Task: estimate the MACE-MPA-0 (machine-learned potential) result for a neutral bismuth-on-tellurium antisite defect (Bi_{Te}) in BiLaTe (space group Pnma) (24-atom simulation cell, with respect to the elemental phases).
Answer: E_f 1.4 eV

Task: estimate the DFT-HSE06 result for a neutral silicon monovacancy (V_{Si}) (site 2 of 3) in Pt₃CoZr₂Si₄ (space group P4̄m2) (40-atom simulation cell, with respect to the elemental phases) (remark: doubtful: it includes the strain energy of another functional's geometry).
Answer: E_f 2.2 eV

Task: estimate the DFT-PBEsol result for a neutral H interstitial in La3FeGa3Ge2 (space group P31m) (27-atom cell, from the pure elements) (remark: doubtful: the cells may be in different spin or electronic states, so their differences needn't come from the stated change).
Answer: E_f -0.4 eV

Task: estimate the MACE-MPA-0 (machine-learned potential) result for a neutral cobalt-on-iron antisite defect (Co_{Fe}) (site 4 of 5) in Pt₈Co₃Fe₅ (space group Pm) (32-atom simulation cell, with respect to the elemental phases).
Answer: E_f 0.3 eV

Task: estimate the DFT-HSE06 result for a neutral gallium monovacancy (V_{Ga}) in GaCa₅Ge₂ (space group I4/mcm) (32-atom simulation cell, with respect to the elemental phases) (remark: doubtful: it includes the strain energy of another functional's geometry).
Answer: E_f 1.0 eV

Task: estimate the revTPSS result for a neutral arsenic-on-tellurium antisite defect (As_{Te}) (6-fold site) in a sheet of As₂Te₃ (35-atom cell, As-rich growth conditions) (remark: doubtful: it includes the strain energy of another functional's geometry).
Answer: E_f 0.8 eV

Task: estimate the vdW-DF2 result for a neutral gallium monovacancy (V_{Ga}) in Ga₂Pt₉Y (space group P4/mmm) (24-atom simulation cell, with respect to the elemental phases) (remark: doubtful: it includes the strain energy of another functional's geometry).
Answer: E_f 0.7 eV

Q: What does MACE-MPA-0 (machine-learned potential) give for a neutral oxygen monovacancy (V_{O}) in ZnLa₃O (space group Imma) (30-atom simulation cell, with respect to the elemental phases)?
A: The E_f is 6.7 eV.

Q: What does SCAN give for a neutral germanium monovacancy (V_{Ge}) (site 3 of 3) in Al₃MgBa₂Ge₄ (space group P4̄m2) (30-atom simulation cell, with respect to the elemental phases) (remark: doubtful: it includes the strain energy of another functional's geometry)?
A: The E_f is 2.2 eV.

Q: What does DFT-HSE06 give for the neutral carbon interstitial (Cᵢ) in Cr₃Mo₅N₈ (space group Pmm2) (32-atom simulation cell, with respect to the elemental phases) (remark: doubtful: it includes the strain energy of another functional's geometry)?
A: The E_f is 2.6 eV.

Task: estimate the DFT (LDA) result for a neutral gallium monovacancy (V_{Ga}) (next to 3 As and 1 Sb) in Ga₆P₂AsSb₃ (space group P3m1) (36-atom simulation cell, with respect to the elemental phases) (remark: doubtful: it includes the strain energy of another functional's geometry).
Answer: E_f 2.7 eV

Q: What does DFT (LDA) give for a neutral arsenic monovacancy (V_{As}) (site 2 of 4) in Al₅Ga₂BAs₈ (space group Fmm2) (32-atom simulation cell, with respect to the elemental phases) (remark: doubtful: it includes the strain energy of another functional's geometry)?
A: The E_f is 4.0 eV.

Q: What does MS0 give for a neutral In vacancy (site 4 of 4) in In8As7Sb (space group R3) (32-atom cell, from the pure elements) (remark: doubtful: it includes the strain energy of another functional's geometry)?
A: The E_f is 1.9 eV.

Q: What does MACE-MPA-0 (machine-learned potential) give for a neutral zirconium monovacancy (V_{Zr}) (site 3 of 3) in Zr₃Hf (space group Pmm2) (32-atom cell, Hf-rich growth conditions)?
A: The E_f is 2.4 eV.

Q: What does DFT-PBEsol give for a neutral Pd vacancy (site 2 of 2) in Pd3AuTe8 (space group C2/m) (36-atom cell, from the pure elements)?
A: The E_f is 1.6 eV.

Q: What does DFT-r2SCAN give for a neutral Pd vacancy (next to 3 Ca, 5 Pd and 3 Sb) in Ca2Pd9Sb4 (space group P-3m1) (45-atom cell, from the pure elements)?
A: The E_f is 0.0 eV.

Task: estimate the rev-vdW-DF2 result for a neutral rhodium monovacancy (V_{Rh}) (site 1 of 3) in PdRh₃Y₄ (space group P4/mmm) (32-atom simulation cell, with respect to the elemental phases) (remark: doubtful: it includes the strain energy of another functional's geometry).
Answer: E_f 1.6 eV

Task: estimate the HSE06+D3(BJ) result for a neutral zirconium monovacancy (V_{Zr}) (site 3 of 3) in Zr₃S₄Te₂ (space group P3m1) (36-atom simulation cell, with respect to the elemental phases) (remark: doubtful: it includes the strain energy of another functional's geometry).
Answer: E_f 5.5 eV

Task: estimate the r2SCAN+SOC result for a neutral lanthanum monovacancy (V_{La}) in Co₂La₂Si (space group R3̄m) (35-atom simulation cell, with respect to the elemental phases) (remark: doubtful: it includes the strain energy of another functional's geometry).
Answer: E_f 2.4 eV

Q: What does DFT-r2SCAN give for a neutral zinc-on-tin antisite defect (Zn_{Sn}) in SnZnSc (space group Pnma) (24-atom simulation cell, with respect to the elemental phases)?
A: The E_f is 0.1 eV.

Task: estimate the AM05 result for a neutral lanthanum-on-aluminum antisite defect (La_{Al}) in Al₂ZnLaSi (space group I4mm) (25-atom simulation cell, with respect to the elemental phases) (remark: doubtful: it includes the strain energy of another functional's geometry).
Answer: E_f 1.5 eV

Q: What does r2SCAN+D4 give for a neutral barium monovacancy (V_{Ba}) in GaAu₂BaSi (space group P4/nmm) (30-atom simulation cell, with respect to the elemental phases) (remark: doubtful: it includes the strain energy of another functional's geometry)?
A: The E_f is 3.8 eV.

Q: What does MACE-MPA-0 (machine-learned potential) give for a neutral platinum monovacancy (V_{Pt}) in PtBa₃O₄ (space group I4/mmm) (32-atom simulation cell, with respect to the elemental phases)?
A: The E_f is 0.0 eV.

Q: What does PET-OMat-S (machine-learned potential) give for a neutral Al vacancy in Zr6RhAl2 (space group P-62m) (27-atom cell, from the pure elements)?
A: The E_f is 2.4 eV.

Task: estimate the optB88-vdW result for the neutral hydrogen interstitial (Hᵢ) in IrNb₂Si₂ (space group C2/m) (30-atom simulation cell, with respect to the elemental phases) (remark: doubtful: it includes the strain energy of another functional's geometry).
Answer: E_f 0.1 eV

Q: What does DFT-HSE06 give for the neutral hydrogen interstitial (Hᵢ) in AlB2-type Ga₂Ba (space group P6/mmm) (24-atom cell, Ba-rich growth conditions) (remark: doubtful: it includes the strain energy of another functional's geometry)?
A: The E_f is -0.3 eV.

Task: estimate the DFT (LDA) result for a neutral silver monovacancy (V_{Ag}) (next to 8 Ag and 4 Al) in AlInAg₆ (space group P4/mmm) (32-atom simulation cell, with respect to the elemental phases) (remark: doubtful: it includes the strain energy of another functional's geometry).
Answer: E_f 1.1 eV

Task: estimate the DFT (LDA) result for a neutral lead monovacancy (V_{Pb}) (next to 2 S and 4 Te) in Pb₆STe₅ (space group P1̄) (24-atom simulation cell, with respect to the elemental phases) (remark: doubtful: it includes the strain energy of another functional's geometry).
Answer: E_f 2.3 eV

Q: What does DFT-PBEsol give for neutral interstitial antimony (Sbᵢ) in CuEuSb (space group P6₃/mmc) (24-atom simulation cell, with respect to the elemental phases)?
A: The E_f is 2.2 eV.

Q: What does DFT-r2SCAN give for a neutral ytterbium-on-copper antisite defect (Yb_{Cu}) in Al₈Cu₄Yb (space group Immm) (26-atom simulation cell, with respect to the elemental phases) (remark: doubtful)?
A: The E_f is 3.1 eV.

Q: What does r2SCAN+SOC give for a neutral molybdenum-on-tellurium antisite defect (Mo_{Te}) (3-fold site) in Mo₆BaTe₈ (space group R3̄) (30-atom simulation cell, with respect to the elemental phases) (remark: doubtful: it includes the strain energy of another functional's geometry)?
A: The E_f is 3.8 eV.

Task: estimate the DFT-HSE06 result for a neutral copper monovacancy (V_{Cu}) in Ni₂Cu₂Ca₃As₄ (space group P3̄m1) (33-atom simulation cell, with respect to the elemental phases) (remark: doubtful: it includes the strain energy of another functional's geometry).
Answer: E_f 0.8 eV